Calculated properties

## PbSnSSe in Pm, monoclinic, -0.75% uniaxial strain parallel to [010]
B3PW91 results
calculated VBM–CBM gap: 1.54 eV

## dilithium tungstate in Fd-3m, cubic, -2.4% (001) biaxial strain
optB88-vdW results
calculated VBM–CBM gap: 4.43 eV
lab value: unstrained Li2WO4 (R-3): optical gap 4.1 eV (direct-transition Tauc fit, Kubelka-Munk Tauc plot)